Computed values

We ran r2SCAN meta-GGA on GeO₂ in C2/m, monoclinic and found that its energy of formation is -1.77 eV per atom. When GeO2 (amorphous) is measured, the formation enthalpy is -128.3 kcal/mol (298 K, glass).